First-principles data

Al10Os2Ca (Cmcm, No. 63) by DFT (r2SCAN) -> elastic shear modulus 76 GPa, modulus of elasticity 188 GPa